Computed values

binary-encounter-Bethe (BEB) theory on Hartree-Fock orbitals with an ωB97M-V threshold gives gaseous AlCl(NHtBu) (name: (tert-butylamido)chloroaluminium) (remark: not checked against measurements) a total electron-impact ionization cross section at 50 eV of 17.7 Å², a total electron-impact ionization cross section at 70 eV of 18.6 Å², a total electron-impact ionization cross section at 100 eV of 17.9 Å², a total electron-impact ionization cross section at 200 eV of 14.0 Å², a total electron-impact ionization cross section at 500 eV of 8.12 Å² and a total electron-impact ionization cross section at 1000 eV of 4.89 Å².
binary-encounter-Bethe (BEB) theory on Hartree-Fock orbitals with an ωB97M-V threshold gives gaseous AlMe2(PH3) (name: dimethyl(phosphine)aluminium) (remark: not checked against measurements) a total electron-impact ionization cross section at 50 eV of 14.7 Å², a total electron-impact ionization cross section at 70 eV of 14.8 Å², a total electron-impact ionization cross section at 100 eV of 13.8 Å², a total electron-impact ionization cross section at 200 eV of 10.3 Å², a total electron-impact ionization cross section at 500 eV of 5.75 Å² and a total electron-impact ionization cross section at 1000 eV of 3.42 Å².
binary-encounter-Bethe (BEB) theory on Hartree-Fock orbitals with an ωB97M-V threshold gives gaseous Mo(NtBu)H (name: (tert-butylimido)hydridomolybdenum) (remark: not checked against measurements; Hartree-Fock's electronic state may differ from DFT's) a total electron-impact ionization cross section at 50 eV of 16.8 Å², a total electron-impact ionization cross section at 70 eV of 17.8 Å², a total electron-impact ionization cross section at 100 eV of 17.3 Å², a total electron-impact ionization cross section at 200 eV of 13.7 Å², a total electron-impact ionization cross section at 500 eV of 8.08 Å² and a total electron-impact ionization cross section at 1000 eV of 4.90 Å².
binary-encounter-Bethe (BEB) theory on Hartree-Fock orbitals with an ωB97M-V threshold gives gaseous SiMe2(OMe) (name: methoxodimethylsilicon) (remark: not checked against measurements) a total electron-impact ionization cross section at 50 eV of 12.5 Å², a total electron-impact ionization cross section at 70 eV of 13.3 Å², a total electron-impact ionization cross section at 100 eV of 12.9 Å², a total electron-impact ionization cross section at 200 eV of 10.2 Å², a total electron-impact ionization cross section at 500 eV of 5.99 Å² and a total electron-impact ionization cross section at 1000 eV of 3.63 Å².
binary-encounter-Bethe (BEB) theory on Hartree-Fock orbitals with an ωB97M-V threshold predicts that gaseous Cu(CO) (name: carbonylcopper) (remark: not checked against measurements; Hartree-Fock's electronic state may differ from DFT's) has a total electron-impact ionization cross section at 50 eV of 5.51 Å², a total electron-impact ionization cross section at 70 eV of 5.93 Å², a total electron-impact ionization cross section at 100 eV of 6.00 Å², a total electron-impact ionization cross section at 200 eV of 5.34 Å², a total electron-impact ionization cross section at 500 eV of 3.64 Å² and a total electron-impact ionization cross section at 1000 eV of 2.39 Å².
binary-encounter-Bethe (BEB) theory on Hartree-Fock orbitals with an ωB97M-V threshold predicts that gaseous Fe(C4H6)(CO)3 (name: (butadiene)tricarbonyliron) (remark: not checked against measurements; Hartree-Fock's electronic state may differ from DFT's) has a total electron-impact ionization cross section at 50 eV of 16.7 Å², a total electron-impact ionization cross section at 70 eV of 18.6 Å², a total electron-impact ionization cross section at 100 eV of 19.0 Å², a total electron-impact ionization cross section at 200 eV of 16.3 Å², a total electron-impact ionization cross section at 500 eV of 10.2 Å² and a total electron-impact ionization cross section at 1000 eV of 6.39 Å².
binary-encounter-Bethe (BEB) theory on Hartree-Fock orbitals with an ωB97M-V threshold predicts that gaseous Sn(SiH3)3 (name: tris(silyl)tin) (remark: not checked against measurements) has a total electron-impact ionization cross section at 50 eV of 17.8 Å², a total electron-impact ionization cross section at 70 eV of 17.5 Å², a total electron-impact ionization cross section at 100 eV of 16.0 Å², a total electron-impact ionization cross section at 200 eV of 11.5 Å², a total electron-impact ionization cross section at 500 eV of 6.28 Å² and a total electron-impact ionization cross section at 1000 eV of 3.69 Å².
binary-encounter-Bethe (BEB) theory on Hartree-Fock orbitals with an ωB97M-V threshold gives gaseous GaMe2(NC4H8) (name: dimethyl(pyrrolidino)gallium) (remark: not checked against measurements) a total electron-impact ionization cross section at 50 eV of 19.8 Å², a total electron-impact ionization cross section at 70 eV of 21.1 Å², a total electron-impact ionization cross section at 100 eV of 20.6 Å², a total electron-impact ionization cross section at 200 eV of 16.5 Å², a total electron-impact ionization cross section at 500 eV of 9.89 Å² and a total electron-impact ionization cross section at 1000 eV of 6.08 Å².
binary-encounter-Bethe (BEB) theory on Hartree-Fock orbitals with an ωB97M-V threshold predicts that gaseous In(iPr)3 (name: triisopropylindium) (remark: not checked against measurements) has a total electron-impact ionization cross section at 50 eV of 27.7 Å², a total electron-impact ionization cross section at 70 eV of 29.3 Å², a total electron-impact ionization cross section at 100 eV of 28.5 Å², a total electron-impact ionization cross section at 200 eV of 22.6 Å², a total electron-impact ionization cross section at 500 eV of 13.3 Å² and a total electron-impact ionization cross section at 1000 eV of 8.10 Å².
binary-encounter-Bethe (BEB) theory on Hartree-Fock orbitals with an ωB97M-V threshold predicts that gaseous Ga(tBu)2 (name: bis(tert-butyl)gallium) (remark: not checked against measurements) has a total electron-impact ionization cross section at 50 eV of 23.5 Å², a total electron-impact ionization cross section at 70 eV of 24.8 Å², a total electron-impact ionization cross section at 100 eV of 24.1 Å², a total electron-impact ionization cross section at 200 eV of 19.1 Å², a total electron-impact ionization cross section at 500 eV of 11.3 Å² and a total electron-impact ionization cross section at 1000 eV of 6.92 Å².
binary-encounter-Bethe (BEB) theory on Hartree-Fock orbitals with an ωB97M-V threshold gives gaseous Si(tBu)Cl2 (name: (tert-butyl)dichlorosilicon) (remark: not checked against measurements) a total electron-impact ionization cross section at 50 eV of 18.3 Å², a total electron-impact ionization cross section at 70 eV of 19.3 Å², a total electron-impact ionization cross section at 100 eV of 18.7 Å², a total electron-impact ionization cross section at 200 eV of 14.5 Å², a total electron-impact ionization cross section at 500 eV of 8.39 Å² and a total electron-impact ionization cross section at 1000 eV of 5.04 Å².
binary-encounter-Bethe (BEB) theory on Hartree-Fock orbitals with an ωB97M-V threshold gives gaseous ZnCp (name: (cyclopentadienyl)zinc) (remark: not checked against measurements) a total electron-impact ionization cross section at 50 eV of 13.0 Å², a total electron-impact ionization cross section at 70 eV of 13.7 Å², a total electron-impact ionization cross section at 100 eV of 13.3 Å², a total electron-impact ionization cross section at 200 eV of 10.8 Å², a total electron-impact ionization cross section at 500 eV of 6.59 Å² and a total electron-impact ionization cross section at 1000 eV of 4.11 Å².
binary-encounter-Bethe (BEB) theory on Hartree-Fock orbitals with an ωB97M-V threshold predicts that gaseous InMe(OMe) (name: methoxo(methyl)indium) (remark: not checked against measurements) has a total electron-impact ionization cross section at 50 eV of 10.7 Å², a total electron-impact ionization cross section at 70 eV of 11.5 Å², a total electron-impact ionization cross section at 100 eV of 11.4 Å², a total electron-impact ionization cross section at 200 eV of 9.36 Å², a total electron-impact ionization cross section at 500 eV of 5.71 Å² and a total electron-impact ionization cross section at 1000 eV of 3.53 Å².
binary-encounter-Bethe (BEB) theory on Hartree-Fock orbitals with an ωB97M-V threshold gives gaseous Sn(iPr)(NMe2)2 (name: bis(dimethylamido)(isopropyl)tin) (remark: not checked against measurements) a total electron-impact ionization cross section at 50 eV of 26.3 Å², a total electron-impact ionization cross section at 70 eV of 27.7 Å², a total electron-impact ionization cross section at 100 eV of 26.8 Å², a total electron-impact ionization cross section at 200 eV of 21.1 Å², a total electron-impact ionization cross section at 500 eV of 12.3 Å² and a total electron-impact ionization cross section at 1000 eV of 7.40 Å².
binary-encounter-Bethe (BEB) theory on Hartree-Fock orbitals with an ωB97M-V threshold gives gaseous SiBr(NMe2)2 (name: bromobis(dimethylamido)silicon) (remark: not checked against measurements) a total electron-impact ionization cross section at 50 eV of 21.0 Å², a total electron-impact ionization cross section at 70 eV of 22.1 Å², a total electron-impact ionization cross section at 100 eV of 21.3 Å², a total electron-impact ionization cross section at 200 eV of 16.7 Å², a total electron-impact ionization cross section at 500 eV of 9.68 Å² and a total electron-impact ionization cross section at 1000 eV of 5.83 Å².
binary-encounter-Bethe (BEB) theory on Hartree-Fock orbitals with an ωB97M-V threshold gives gaseous Al(NMe2)3 (name: tris(dimethylamido)aluminium) (remark: not checked against measurements) a total electron-impact ionization cross section at 50 eV of 24.9 Å², a total electron-impact ionization cross section at 70 eV of 26.4 Å², a total electron-impact ionization cross section at 100 eV of 25.7 Å², a total electron-impact ionization cross section at 200 eV of 20.4 Å², a total electron-impact ionization cross section at 500 eV of 11.9 Å² and a total electron-impact ionization cross section at 1000 eV of 7.20 Å².
binary-encounter-Bethe (BEB) theory on Hartree-Fock orbitals with an ωB97M-V threshold gives gaseous GeMe2(NMe2) (name: (dimethylamido)dimethylgermanium) (remark: not checked against measurements) a total electron-impact ionization cross section at 50 eV of 16.5 Å², a total electron-impact ionization cross section at 70 eV of 17.3 Å², a total electron-impact ionization cross section at 100 eV of 16.7 Å², a total electron-impact ionization cross section at 200 eV of 13.0 Å², a total electron-impact ionization cross section at 500 eV of 7.52 Å² and a total electron-impact ionization cross section at 1000 eV of 4.53 Å².
binary-encounter-Bethe (BEB) theory on Hartree-Fock orbitals with an ωB97M-V threshold gives gaseous FeMe (name: methyliron) (remark: not checked against measurements; Hartree-Fock's electronic state may differ from DFT's) a total electron-impact ionization cross section at 50 eV of 6.74 Å², a total electron-impact ionization cross section at 70 eV of 6.88 Å², a total electron-impact ionization cross section at 100 eV of 6.60 Å², a total electron-impact ionization cross section at 200 eV of 5.30 Å², a total electron-impact ionization cross section at 500 eV of 3.25 Å² and a total electron-impact ionization cross section at 1000 eV of 2.03 Å².
binary-encounter-Bethe (BEB) theory on Hartree-Fock orbitals with an ωB97M-V threshold predicts that gaseous TiF2(NH3) (name: amminedifluorotitanium) (remark: not checked against measurements; Hartree-Fock's electronic state may differ from DFT's) has a total electron-impact ionization cross section at 50 eV of 6.90 Å², a total electron-impact ionization cross section at 70 eV of 7.86 Å², a total electron-impact ionization cross section at 100 eV of 8.21 Å², a total electron-impact ionization cross section at 200 eV of 7.27 Å², a total electron-impact ionization cross section at 500 eV of 4.68 Å² and a total electron-impact ionization cross section at 1000 eV of 2.94 Å².
binary-encounter-Bethe (BEB) theory on Hartree-Fock orbitals with an ωB97M-V threshold gives gaseous NbO (name: niobium monoxide) (remark: not checked against measurements; Hartree-Fock's electronic state may differ from DFT's) a total electron-impact ionization cross section at 50 eV of 6.71 Å², a total electron-impact ionization cross section at 70 eV of 6.87 Å², a total electron-impact ionization cross section at 100 eV of 6.60 Å², a total electron-impact ionization cross section at 200 eV of 5.26 Å², a total electron-impact ionization cross section at 500 eV of 3.13 Å² and a total electron-impact ionization cross section at 1000 eV of 1.91 Å².
binary-encounter-Bethe (BEB) theory on Hartree-Fock orbitals with an ωB97M-V threshold gives gaseous AlCpH (name: (cyclopentadienyl)hydridoaluminium) (remark: not checked against measurements) a total electron-impact ionization cross section at 50 eV of 14.2 Å², a total electron-impact ionization cross section at 70 eV of 14.6 Å², a total electron-impact ionization cross section at 100 eV of 13.8 Å², a total electron-impact ionization cross section at 200 eV of 10.6 Å², a total electron-impact ionization cross section at 500 eV of 6.05 Å² and a total electron-impact ionization cross section at 1000 eV of 3.64 Å².
binary-encounter-Bethe (BEB) theory on Hartree-Fock orbitals with an ωB97M-V threshold gives gaseous Nb(NMe2)2 (name: bis(dimethylamido)niobium) (remark: not checked against measurements; Hartree-Fock's electronic state may differ from DFT's) a total electron-impact ionization cross section at 50 eV of 20.4 Å², a total electron-impact ionization cross section at 70 eV of 21.4 Å², a total electron-impact ionization cross section at 100 eV of 20.7 Å², a total electron-impact ionization cross section at 200 eV of 16.4 Å², a total electron-impact ionization cross section at 500 eV of 9.58 Å² and a total electron-impact ionization cross section at 1000 eV of 5.80 Å².
binary-encounter-Bethe (BEB) theory on Hartree-Fock orbitals with an ωB97M-V threshold gives gaseous Si(NHSiMe3) (name: (trimethylsilylamido)silicon) (remark: not checked against measurements) a total electron-impact ionization cross section at 50 eV of 17.2 Å², a total electron-impact ionization cross section at 70 eV of 17.7 Å², a total electron-impact ionization cross section at 100 eV of 16.9 Å², a total electron-impact ionization cross section at 200 eV of 12.9 Å², a total electron-impact ionization cross section at 500 eV of 7.38 Å² and a total electron-impact ionization cross section at 1000 eV of 4.42 Å².
binary-encounter-Bethe (BEB) theory on Hartree-Fock orbitals with an ωB97M-V threshold predicts that gaseous AlMe(OH) (name: hydroxo(methyl)aluminium) (remark: not checked against measurements) has a total electron-impact ionization cross section at 50 eV of 7.71 Å², a total electron-impact ionization cross section at 70 eV of 8.00 Å², a total electron-impact ionization cross section at 100 eV of 7.67 Å², a total electron-impact ionization cross section at 200 eV of 5.99 Å², a total electron-impact ionization cross section at 500 eV of 3.48 Å² and a total electron-impact ionization cross section at 1000 eV of 2.10 Å².
binary-encounter-Bethe (BEB) theory on Hartree-Fock orbitals with an ωB97M-V threshold predicts that gaseous HfH(NMe2) (name: (dimethylamido)hydridohafnium) (remark: not checked against measurements; Hartree-Fock's electronic state may differ from DFT's; the spin-orbit correction may lower a closed shell slightly too much) has a total electron-impact ionization cross section at 50 eV of 13.5 Å², a total electron-impact ionization cross section at 70 eV of 13.8 Å², a total electron-impact ionization cross section at 100 eV of 13.0 Å², a total electron-impact ionization cross section at 200 eV of 10.1 Å², a total electron-impact ionization cross section at 500 eV of 5.80 Å² and a total electron-impact ionization cross section at 1000 eV of 3.49 Å².
binary-encounter-Bethe (BEB) theory on Hartree-Fock orbitals with an ωB97M-V threshold predicts that gaseous GaMe(NMe2)2 (name: bis(dimethylamido)(methyl)gallium) (remark: not checked against measurements) has a total electron-impact ionization cross section at 50 eV of 20.0 Å², a total electron-impact ionization cross section at 70 eV of 21.3 Å², a total electron-impact ionization cross section at 100 eV of 20.9 Å², a total electron-impact ionization cross section at 200 eV of 16.8 Å², a total electron-impact ionization cross section at 500 eV of 10.1 Å² and a total electron-impact ionization cross section at 1000 eV of 6.23 Å².
binary-encounter-Bethe (BEB) theory on Hartree-Fock orbitals with an ωB97M-V threshold gives gaseous WMe (name: methyltungsten) (remark: not checked against measurements; Hartree-Fock's electronic state may differ from DFT's) a total electron-impact ionization cross section at 50 eV of 9.82 Å², a total electron-impact ionization cross section at 70 eV of 9.88 Å², a total electron-impact ionization cross section at 100 eV of 9.29 Å², a total electron-impact ionization cross section at 200 eV of 7.10 Å², a total electron-impact ionization cross section at 500 eV of 4.07 Å² and a total electron-impact ionization cross section at 1000 eV of 2.45 Å².
binary-encounter-Bethe (BEB) theory on Hartree-Fock orbitals with an ωB97M-V threshold predicts that gaseous In(NH3) (name: ammineindium) (remark: not checked against measurements) has a total electron-impact ionization cross section at 50 eV of 8.95 Å², a total electron-impact ionization cross section at 70 eV of 8.84 Å², a total electron-impact ionization cross section at 100 eV of 8.25 Å², a total electron-impact ionization cross section at 200 eV of 6.39 Å², a total electron-impact ionization cross section at 500 eV of 3.80 Å² and a total electron-impact ionization cross section at 1000 eV of 2.34 Å².
binary-encounter-Bethe (BEB) theory on Hartree-Fock orbitals with an ωB97M-V threshold gives gaseous HfHCl2 (name: dichlorohydridohafnium) (remark: not checked against measurements; Hartree-Fock's electronic state may differ from DFT's) a total electron-impact ionization cross section at 50 eV of 10.5 Å², a total electron-impact ionization cross section at 70 eV of 10.9 Å², a total electron-impact ionization cross section at 100 eV of 10.4 Å², a total electron-impact ionization cross section at 200 eV of 7.99 Å², a total electron-impact ionization cross section at 500 eV of 4.59 Å² and a total electron-impact ionization cross section at 1000 eV of 2.76 Å².
binary-encounter-Bethe (BEB) theory on Hartree-Fock orbitals with an ωB97M-V threshold predicts that gaseous Ag(CO) (name: carbonylsilver) (remark: not checked against measurements; Hartree-Fock's electronic state may differ from DFT's) has a total electron-impact ionization cross section at 50 eV of 7.27 Å², a total electron-impact ionization cross section at 70 eV of 7.76 Å², a total electron-impact ionization cross section at 100 eV of 7.74 Å², a total electron-impact ionization cross section at 200 eV of 6.55 Å², a total electron-impact ionization cross section at 500 eV of 4.12 Å² and a total electron-impact ionization cross section at 1000 eV of 2.58 Å².
binary-encounter-Bethe (BEB) theory on Hartree-Fock orbitals with an ωB97M-V threshold predicts that gaseous SiHMe(OEt) (name: ethoxohydrido(methyl)silicon) (remark: not checked against measurements) has a total electron-impact ionization cross section at 50 eV of 12.4 Å², a total electron-impact ionization cross section at 70 eV of 13.2 Å², a total electron-impact ionization cross section at 100 eV of 12.8 Å², a total electron-impact ionization cross section at 200 eV of 10.2 Å², a total electron-impact ionization cross section at 500 eV of 5.96 Å² and a total electron-impact ionization cross section at 1000 eV of 3.61 Å².
binary-encounter-Bethe (BEB) theory on Hartree-Fock orbitals with an ωB97M-V threshold predicts that gaseous Ru(allyl)2 (name: bis(allyl)ruthenium) (remark: not checked against measurements; Hartree-Fock's electronic state may differ from DFT's; a ground state's spin is unsure) has a total electron-impact ionization cross section at 50 eV of 20.5 Å², a total electron-impact ionization cross section at 70 eV of 21.5 Å², a total electron-impact ionization cross section at 100 eV of 20.9 Å², a total electron-impact ionization cross section at 200 eV of 16.5 Å², a total electron-impact ionization cross section at 500 eV of 9.71 Å² and a total electron-impact ionization cross section at 1000 eV of 5.89 Å².